formula & symmetry & case & theory & remark & result \\
\hline
Ni3Si & Pm-3m & Y migration by the vacancy mechanism, on Ni's site, paired with a vacancy of Ni & optB86b-vdW on r2SCAN geometries & not checked against measurements; activation energies built on it missed their lab check & migration barrier (in all three dimensions) 1.89 eV; top of the highest hop in which the guest moves (above the lowest guest-vacancy pair) 1.89 eV \\
the reaction Al(CH3)3* → Al(CH3)2* + CH3* on Rh(100) & - & - & optB88-vdW//rev-vdW-DF2 & the same calculation in rev-vdW-DF2 missed its lab check; it probably has a faster way to split & activation barrier from the adsorbed reactant 0.01 eV; energy of the transition state relative to the gas-phase reactant -2.19 eV \\
aqueous [Ru(C2H3N3)2(OH)(H2O)3]²⁺ & - & octahedral, doublet, ligand bound by 2 ring N, protonated at ring N ×2; ligand, in any protonation state: 1,2,4-triazole & B3LYP-D4/C-PCM with 12 explicit outer waters & - & mean bond length from Ru to the ligand's ring N 2.029 Å; mean bond length from Ru to hydroxide 1.945 Å; mean bond length from Ru to water 2.120 Å; number of hydrogen bonds donated to the outer waters 7; number of hydrogen bonds accepted from the outer waters 4 \\
Mo$_{2}$C & Pbcn, orthorhombic & interstitial sulfur, a further low-energy defect structure, host C dislodged to an off-lattice position by S taking its site, 6 Mo and 1 C around the S atom, which lies 0.47 Å from the closest ideal C site & r2SCAN & not checked against measurements; the lowest interstitial has a host atom off its site, which may take a high barrier to reach & relative energy (above r2SCAN's most stable site, which has S next to 6 Mo, host C displaced off the lattice sites; without zero-point energy) 0.03 eV \\
W & Pm$\bar{3}$n, cubic & A15 structure, uniaxial tension along [100], all other stress components relaxed & r2SCAN & - & transverse strain (along [010], at 1% tensile strain) -0.2 %; transverse strain (along [010], at 2.5% tensile strain) -0.5 %; transverse strain (along [010], at 5% tensile strain) -0.9 %; transverse strain (along [010], at 7.5% tensile strain) -1.4 %; transverse strain (along [010], at 10% tensile strain) -1.8 %; transverse strain (along [010], at 12.5% tensile strain) -2.4 % \\
InF$_{3}$(01$\bar{1}$2) & - & ligand transfer F* + HCOOH → HCOO* + HF, which hands HCOO to a top In atom (originally bonded to 6 F), in-plane supercell area: 1.17 nm2 & rev-vdW-DF2//r2SCAN+rVV10 & r2SCAN+rVV10 missed its lab check on barriers; a lower path may exist; the barrier may be largely the molecule's release from another site & activation barrier (from the adsorbed state) 0.99 eV; transition-state energy (relative to the separated reactants) -0.08 eV; reverse barrier (from the adsorbed products) 0.21 eV \\
β-Si3N4(0001) with 6.0 OH and 6.0 NH per nm² & - & band of the antisymmetric Hf-Cl stretch of Cl bonded to Hf (2 modes per cell) at the reacting site after the step O-H* + HfCl4 → O-HfCl3* + HCl, 1.5 nm² cell & rev-vdW-DF2 & such values missed their lab check in r2SCAN+rVV10; the product may have lower forms; less sure, as it couples to atoms that were held & harmonic wavenumber (intensity-weighted mean) 386 cm-1 \\
initially clean Mo(110) with 10.7 Br atoms added per nm² & - & recoil ejection of Br from the surface, one trajectory with 2.502 eV imparted along the outward normal to the topmost atom, Br, held to the surface by 1 Br-Mo bond, 0.84 nm² surface cell at 0 K & r2SCAN molecular dynamics & the fragment may still share charge with the slab where its flight was stopped & kinetic energy of the Br along the normal (at 23.08 fs) 2.22 eV; kinetic energy of the Br along the normal (at 43.15 fs) 1.88 eV; kinetic energy of the Br along the normal (at 69.83 fs) 1.47 eV; kinetic energy of the Br along the normal (at 100.22 fs) 1.12 eV; kinetic energy of the Br along the normal (at 128.87 fs) 0.89 eV; kinetic energy of the Br along the normal (at 164.87 fs) 0.73 eV \\
gas-phase protolysis Ta((CH3)3CN)(N(CH3)2)3 + (CH3)3CNH2 → Ta((CH3)3CNH)((CH3)3CN)(N(CH3)2)2 + HN(CH3)2 & - & - & transition-state theory with Eckart tunneling on PW6B95-D3(BJ)//ωB97X-D3(BJ) & the same calculation in ωB97M-V missed its lab check on rates & log10 of the rate constant in cm³ molecule⁻¹ s⁻¹ (100 °C, high-pressure limit) -18.4; log10 of the rate constant in cm³ molecule⁻¹ s⁻¹ (200 °C, high-pressure limit) -18.0; log10 of the rate constant in cm³ molecule⁻¹ s⁻¹ (300 °C, high-pressure limit) -17.6; log10 of the rate constant in cm³ molecule⁻¹ s⁻¹ (400 °C, high-pressure limit) -17.4 \\
C diffusion in bulk Ru & - & - & r2SCAN+rVV10 & the same calculation in r2SCAN missed its lab check & energy of the substitutional C above the most stable state of C there 2.03 eV; energy of the interstitial C above the most stable state of C there 0.00 eV \\
amorphous In-Ga-Zn oxide (In:Ga:Zn = 3:2:1) & - & Zn atom (neighbours O at 1.97, 2.04, 2.09 and 2.25 Å; H at 1.73 Å; nearest metal Zn at 3.16 Å; 1.73 Å from the defect) at interstitial H (charge -1; as H on metal; nearest metals Zn at 1.7 Å, In at 2.0 Å, Ga at 3.0 Å, In at 3.3 Å and Zn at 3.4 Å) & HSE06 ΔSCF on r2SCAN geometries & not checked against measurements; a learned potential made the glass; usually not the lowest form at this charge; includes a lasting rearrangement of the glass; without the cell's charged background, about 0.2 eV higher per unit of positive charge & core-level Zn 2p binding-energy shift (relative to its element's mean in the defect-free film) -0.22 eV \\
formation of [In(CN)(H$_{2}$O)$_{5}$]²⁺ from [In(H$_{2}$O)$_{6}$]³⁺ and CN⁻ in aqueous solution with release of H$_{2}$O & - & ligand, in any protonation state: cyanide & DLPNO-CCSD(T)/CBS//B3LYP-D4 plus ωB97M-V/SMD solvation with no outer waters & the same calculation in ωB97M-V/SMD missed its lab check; the method's mean absolute error on like measurements is 9.5 log units & log10 of the binding constant at 25 °C 17.1 \\
C on Ga's site with added H near the interface of Al2O3 on cation-terminated In0.5Ga0.5As(001) & - & 2.9 Å into the In$_{0.5}$Ga$_{0.5}$As from interface 1, its upper cation-terminated (001) face against Al$_{2}$O$_{3}$ & r2SCAN & one site in one model; the defect moves or rebonds away from this site; not checked against measurements & binding energy (positive if bound) relative to a free H atom (charge +2 before and after) 3.47 eV \\
6-atom W cluster on bare C54-TiSi$_{2}$(001) & - & most stable flat-lying geometry & r2SCAN+rVV10 & the thin slab distorts; the surface is metastable, as it has a lower form & shortest W-W distance within the cluster 2.49 Å; shortest distance to a surface Si atom 2.42 Å; net Bader charge on the cluster -1.02 e; net Hirshfeld spin moment on the cluster 0.0 μB; adhesion energy against the free cluster frozen in this shape (positive if bound) 20.58 eV \\
gaseous NbCl5(OMe2) & - & name: pentachloro(dimethyl ether)niobium & binary-encounter-Bethe (BEB) theory on Hartree-Fock orbitals with an ωB97M-V threshold & not checked against measurements & peak total electron-impact ionization cross section 25.3 Å²; electron energy at the peak of the ionization cross section 76 eV \\
fluorinated monoclinic HfO2(001), with 7.6 bridging F per nm² & - & F atom (bonded to Cl; F-Cl 1.66 Å) of intact adsorbed ClF3, coverage 0.95 per nm² & PBEsol ΔSCF on r2SCAN+rVV10 geometries & its lab check passed, but had no case like this; one of several forms of this termination; the surface is metastable, as it has a lower form; at best metastable, as a reacted form is lower; less sure, as electrons probably drifted into a level that the hole pulls down & core-level F 1s binding energy (from the vacuum level of the adsorbate-free surface, calibrated to one measured line) 692.68 eV \\
wurtzite GaN with In on 16.7% of the cation sites & - & (0001) film at -1% biaxial strain, one quasi-random Ga40In8N48 cell, lowest unconstrained path found for polarization reversal in 48 formula units & LDA & not checked against measurements & switching barrier 123.8 meV per formula unit \\
amorphous oxide of Ga and Zn in the atomic ratio 1:1 & - & Zn atom (bonded to 4 O and 1 H; to 4 O without the defect; 1.99 Å from the defect) at interstitial H (charge -1; as H on metal; nearest metals Zn at 1.6 Å, Zn at 2.0 Å, Zn at 3.2 Å, Ga at 3.2 Å and Zn at 3.5 Å) & r2SCAN & not checked against measurements; a learned potential made the glass; usually not the lowest form at this charge; without the cell's charged background, about 0.2 eV higher per unit of positive charge; with the core hole its sign may differ & initial-state Zn 1s binding-energy shift (relative to its element's mean in the defect-free film) -0.24 eV; initial-state Zn 1s binding-energy shift (relative to the same atom without the defect) 0.08 eV \\
(101) surface of α-cristobalite SiO$_{2}$ with a single-silanol density of 4.9 nm⁻² & - & O atom (in C12H29O4Zr; bonded to H, C and Zr; donating an H bond to O) of reacted Zr(OiPr)4 (turned into C12H29O4Zr (with H from the slab, on O)), adsorbed at a surface density of 0.61 × 10¹⁴ per cm² & HSE06 ΔSCF on r2SCAN+rVV10 geometries & not checked against measurements; other products may be lower & core-level O 1s binding-energy shift (relative to O bonded to C and Zr in gaseous Zr(OiPr)4) 2.10 eV \\
bilayer of HfSSe (Se-Hf-S from the bottom) on HfSSe (S-Hf-Se from the bottom) in AbC AbC stacking & - & stacking sequence read from the bottom up, capital letters denote anions & HSE06 on r2SCAN+rVV10 geometries & not checked against measurements & valence band maximum relative to the vacuum above (at Γ) -6.314 eV; share of the valence band maximum on layer 1 from the bottom 50 %; share of the valence band maximum on layer 2 from the bottom 50 %; conduction band minimum relative to the vacuum above (at M) -4.835 eV; share of the conduction band minimum on layer 1 from the bottom 50 %; share of the conduction band minimum on layer 2 from the bottom 50 % \\
an adatom of Ni on the S face on free-standing monolayer MoSSe (Janus 2H) & - & - & rev-vdW-DF2 & not checked against measurements & binding energy of the free neutral atom to the sheet (positive if bound) 3.50 eV \\
c-BN & - & nitrogen-on-boron antisite, net magnetization 1 μB (q = +1), 0 μB (q = 0) & DD-r2SCAN + one-dimensional multiphonon theory with HSE06 coupling & from an extrapolated curve; other routes probably dominate; depends on where the coupling is taken; such values missed their lab check badly, and real capture can be far faster & direct multiphonon capture cross-section at 300 K (electron capture at charge +1) 7.7e-23 cm² \\
porous organosilicate glass (SiCOH) with two methyl groups to three Si (modelled as Si27C18O45H54) & - & reaction Si-CH3 + CH3OH → Si-OCH3 + CH4 of one molecule with one Si-CH3 bond, at one 1.83 Å bond picked as typical, with the attacked Si bonded to 3 O and 1 C, and the leaving C to 3 H and 1 Si at angles of 110°, 110° and 112° to the bond & r2SCAN+rVV10 & barely checked against measurements; the glass is a bond-switching model; probably about 0.2 eV too low, to judge by coupled cluster on molecules & transition-state energy (relative to the free gas and the empty glass) 1.59 eV; activation barrier (from the molecule's lowest state beside the bond) 2.10 eV \\
wurtzite GaN & P63mc & Sn on Ga's site next to a vacancy of Ga, charge 0, spin 1, about Cs symmetry, nucleus: Sn with 4 N at 1.98 to 2.11 Å, part of the defect, 4.62 Å from the atom with the most spin & r2SCAN on HSE06 geometries & - & net spin on the atom (in its Voronoi cell) 0.001 electrons \\
the reaction Ru(acac)2(CO)2* → Ru(CH3C(O)CC(CH3)O)(acac)(CO)2* + H* on Al-terminated RuAl(100) precovered with 1.9 CH3CH(CH2)CH3 per nm² & - & 1.61 nm² cell, acac: acetylacetonate & optB88-vdW//rev-vdW-DF2 & the same calculation in rev-vdW-DF2 missed its lab check on clean surfaces' barriers; any barrier to entering the layer is left out & energy of the transition state relative to the gas-phase reactant -3.63 eV \\
free-standing 1H-MoSe$_{2}$ monolayer with one top-face Se monovacancy and a single Ne atom on the sheet & - & - & RPBE-D3(0) on r2SCAN+rVV10 geometries & r2SCAN+rVV10 missed its lab check on the few such cases measured; bonds of the sheet break open; new bonds form within the sheet; partly strain, at r2SCAN+rVV10's lattice constant & energy relative to the free gas (at the transition state for passing through) 6.80 eV; barrier to pass through the sheet from its physisorption well on the upper side 6.86 eV; barrier from its well within the opening to the highest point of its way through 4.25 eV \\
amorphous-phase InGaZnO$_{4}$ & - & Zn atom (neighbours O at 1.92, 1.95 and 2.16 Å; H at 1.58 Å; nearest metal Ga at 2.84 Å; 1.58 Å from the defect) at an O vacancy holding one H (charge -1; as H on metal; the missing O was bonded to 2 Ga and 1 Zn; nearest metals Ga at 1.5 Å, Ga at 1.5 Å, Zn at 2.0 Å, Zn at 3.8 Å and In at 3.8 Å) & r2SCAN & not checked against measurements; a learned potential made the glass; metals trap two of the electrons, and in HSE06 such forms are almost never as stable as charge +1; without the cell's charged background, about 0.2 eV higher per unit of positive charge; with the core hole its sign may differ & initial-state Zn 1s binding-energy shift (relative to its element's mean in the defect-free film) 0.49 eV; initial-state Zn 1s binding-energy shift (relative to the same atom without the defect) 0.14 eV \\
a-InGaZnO (In:Ga:Zn = 3:1:1) & - & O atom (bonded to 2 In and 1 Zn at 1.89 to 2.12 Å), non-defective cell, melt-quench realization 5 & LAK on r2SCAN geometries & such values missed their lab check; a learned potential made the glass; the sign means little, as η is near 1 & quadrupole coupling C_Q of ¹⁷O -4.81 MHz \\
diffusion of the pair of substitutional Al and a vacancy on Si sites along the Σ5 (310)[001] symmetric tilt grain boundary in fluorite CoSi2 & - & - & r2SCAN & not checked against measurements & segregation energy from the same defect in bulk CoSi2 (negative if bound) -2.05 eV \\
O vacancy near the SiO$_{2}$ interface on the polar faces of 4H-SiC (model 3) & - & C-face (000$\bar{1}$) 4H-SiC/a-SiO$_{2}$ interface 2, site 4.4 Å into the SiO$_{2}$, bonded to 2 Si & HSE06 & one site in one model; a metastable level; this method missed its lab check & transition level above valence band of 4H-SiC (+2/+1) 0.58 eV; transition level below conduction band of 4H-SiC (+2/+1) 2.56 eV; transition level above valence band of amorphous SiO2 (+2/+1) 3.09 eV; transition level below conduction band of amorphous SiO2 (+2/+1) 4.38 eV \\
zinc-blende ZnS & F-43m & interstitial F & r2SCAN with HSE06 band edges & a lower state may be missing; the host's gap may be too narrow & transition level above valence band (+1/-1) 0.54 eV; transition level below conduction band (+1/-1) 2.84 eV \\
SiHI$_{2}$–H bond-breaking step SiH$_{2}$I$_{2}$* → SiHI$_{2}$* + H* on Si-terminated t-WSi$_{2}$(112) with 9.6 CO nm⁻² preadsorbed & - & periodic surface cell of 1.24 square nanometres & harmonic transition-state theory on rev-vdW-DF2 & this method missed its lab check on clean surfaces' barriers; the surface itself rearranges; the layer rearranges into a lower form than its reference; an adsorbed state may be short-lived; the layer has a lower arrangement that the search missed; counts from the reactant's rearranged layer; the search may have missed a lower arrangement of the layer; may include a further rebuilding of the surface; the layer is metastable; only an estimate, as no saddle converged & log10 of the forward rate constant in s⁻¹ (200 °C) -8.7; log10 of the forward rate constant in s⁻¹ (300 °C) -5.0; log10 of the forward rate constant in s⁻¹ (400 °C) -2.4 \\